First-principles data

In4GaAs5 (space group I-4), neutral vacancy on the In sublattice, relative to the pure elements, supercell of 40 atoms by HSE06 (remark: doubtful: it includes the strain energy of another functional's geometry) → formation energy 4.26 eV
MoRu4Al3 (space group P4/mmm), neutral vacancy on the Mo sublattice, relative to the pure elements, supercell of 32 atoms by HSE06 (remark: doubtful: it includes the strain energy of another functional's geometry) → formation energy 5.03 eV
V6RuPd (space group Pm-3), neutral Ru-on-vanadium antisite, relative to the pure elements, supercell of 32 atoms by PBEsol → formation energy 0.02 eV
Cd4Zn3S6Se (space group R3m), neutral Cd self-interstitial, relative to the pure elements, supercell of 42 atoms by r2SCAN+D4 (remark: doubtful: it includes the strain energy of another functional's geometry) → formation energy 2.21 eV